First-principles data

## bare TiN(100), surface Ti atom (bonded to 5 N, and to Cl of the adsorbate; level with the adsorbate-free surface's top heavy atom) beside the adsorbed product of the step SiMe3Cl → SiMe3* + Cl*, coverage 0.86 per nm²
PBEsol ΔSCF on r2SCAN+rVV10 geometries results
remark: its lab check passed, but had no case like this; its calibration, in a metal, may not carry over; the product may have lower forms
core-level Ti 2p3/2 binding energy (from the Fermi level, calibrated to one measured line): 455.10 eV

## clean C54-TiSi$_{2}$(001), surface Ti atom (bonded to 7 Si, and to F of the adsorbate; 0.1 Å above the adsorbate-free surface's top heavy atom; one of 3 alike) beside reacted WF6 (split into F4W (on Si and Ti), F (on Si and Ti) and F (on Ti)), adsorbate coverage of 0.64 per nm²
r2SCAN ΔSCF on r2SCAN+rVV10 geometries results
remark: its lab check passed, but had no case like this; the thin slab distorts; the surface is metastable, as it has a lower form; its calibration, in a metal, may not carry over; other products may be lower
core-level Ti 2p3/2 binding energy (from the Fermi level, calibrated to one measured line): 454.32 eV

## clean anatase TiO$_{2}$(101) surface, surface Ti atom (bonded to 5 O, and to Cl of the adsorbate; 0.5 Å below the adsorbate-free surface's top heavy atom; one of 3 alike) beside the adsorbed product of the step HfCl3* → HfCl2* + Cl* (earlier: HfCl4 dissociates at its bond to Cl), adsorbate coverage of 0.86 per nm²
PBEsol ΔSCF on r2SCAN+rVV10 geometries results
remark: its lab check passed, but had no case like this; its calibration, in a metal, may not carry over; the product may have lower forms; less sure for a transition metal in a compound
core-level Ti 2p3/2 binding energy (from the vacuum level of the adsorbate-free surface, calibrated to one measured line): 462.74 eV

## m-ZrO$_{2}$(010) with TiN(001) top and bottom electrodes and 5.5 additional O atoms per nm², Ti atom (bonded to 3 O at 1.89 to 2.07 Å and 4 N at 2.16 to 2.41 Å; 0.7 Å outside the electrode's outer plane) in a stack
PBEsol ΔSCF on r2SCAN geometries results
remark: atoms' shifts narrowly missed their lab check; one small model of the interface
core-level Ti 2p3/2 binding energy (from the Fermi level, calibrated to one measured line): 456.82 eV
core-level Ti 2p binding-energy shift (relative to the mean line inside the electrode): 1.33 eV
initial-state part of the Ti 2p shift (relative to the mean line inside the electrode): 1.30 eV
final-state (screening) part of the Ti 2p shift (relative to the mean line inside the electrode): 0.03 eV

## amorphous HfO2 between TiN(001) electrodes with 5.2 more O per nm², Ti atom (bonded to 1 O at 1.80 Å and 5 N at 2.09 to 2.24 Å; bonded to the added O; in the electrode's outer plane) at interstitial O (1.8 Å into the amorphous HfO2 from the electrode's outer plane) in a stack
PBEsol ΔSCF on r2SCAN geometries results
remark: atoms' shifts narrowly missed their lab check; one small model of the interface; the stack has a lower, rebuilt form; includes a wider rearrangement of the stack; atoms move off their sites
core-level Ti 2p3/2 binding energy (from the Fermi level, calibrated to one measured line): 456.28 eV
core-level Ti 2p binding-energy shift (relative to the mean line inside the electrode without the defect): 0.78 eV
initial-state part of the Ti 2p shift (relative to the mean line inside the electrode without the defect): 0.43 eV
final-state (screening) part of the Ti 2p shift (relative to the mean line inside the electrode without the defect): 0.35 eV

## amorphous Al$_{2}$O$_{3}$ bearing 7.2 OH groups per square nanometer, Ti atom (bonded to 4 F, and to 3 O of the surface) of intact adsorbed TiF4, adsorbate coverage of 0.90 per nm²
r2SCAN ΔSCF on r2SCAN+rVV10 geometries results
remark: its lab check passed, but had no case like this; one small patch, and a learned potential made the glass; the surface is metastable, as it has a lower form; partly dissociated, with a bond stretched by over 18%; its calibration, in a metal, may not carry over; a bond of the surface opens; less sure, as electrons probably drifted into a level that the hole pulls down; less sure for a transition metal in a compound
core-level Ti 2p3/2 binding energy (from the vacuum level of the adsorbate-free surface, calibrated to one measured line): 464.10 eV

## TiN(111)/o-Hf$_{0.5}$Zr$_{0.5}$O$_{2}$/TiN(111) capacitor with 5.6 excess O atoms/nm², Ti atom (bonded to 5 N at 2.05 to 2.16 Å and 1 O at 2.24 Å; bonded to the added O; 2.3 Å into the electrode from the electrode's outer plane that the polarization points towards) at O on N's site (1.1 Å into the electrode from the electrode's outer plane that the polarization points towards) in a stack
r2SCAN ΔSCF results
remark: atoms' shifts narrowly missed their lab check; one small model of the interface; the oxide has a head-to-head domain wall
core-level Ti 2p3/2 binding energy (from the Fermi level, calibrated to one measured line): 455.25 eV
core-level Ti 2p binding-energy shift (relative to the mean line inside the electrode without the defect): 0.10 eV

## monoclinic HfO2(001) between Ti3AlC(001) electrodes, mean line of the regular Ti atoms inside the electrode in a stack
LAK ΔSCF on r2SCAN geometries results
remark: one small model of the interface
core-level Ti 2p3/2 binding energy (from the Fermi level, calibrated to one measured line): 454.11 eV